Simulation summary

1. Rb2CdZnF6 (space group Fm-3m): PET-MAD-S 1.6 (machine-learned potential) bulk modulus 72 GPa
2. As₂BaZr (space group P6₃/mmc, no. 194), biaxially strained by -0.5% in the (101̄0) plane: r2SCAN volume per atom 26.6 Å3/atom
3. Co3Si (space group P63/mmc), -3% uniaxial strain along [1-100]: HSE06 mean density of states in a window of roughly ±0.2 eV centred on EF 0.478 states/eV per atom, E_strain 12.13 meV/atom, applied uniaxial stress (σ > 0 for tension) -13.29 GPa
4. Sc4PdCu2Ga (space group R-3m), +0.5% biaxial strain in the (11-20) plane: r2SCAN calculated E_gap 0.00 eV